First-principles data

Within r2SCAN on HSE06 geometries, the C-N pair (CO–NO) in monoclinic zirconia (charge 0, spin 1/2, on the O site with 4 Zr at a mean 2.21 Å and the O site with 3 Zr at a mean 2.09 Å, about C1 symmetry, nucleus: Zr with 5 O at 2.03 to 2.46 Å, 1 C at 2.13 Å and 1 N at 2.15 Å, 2.15 Å from the atom with the most spin) (remark: this charge is never the stable one; the isotropic part is numerically unsure by about 3 MHz; the isotropic part lacks core polarization; in a test radical the isotropic part was over 25% off the all-electron value) is found to have an isotropic hyperfine parameter a for zirconium-91 of 11.7 MHz.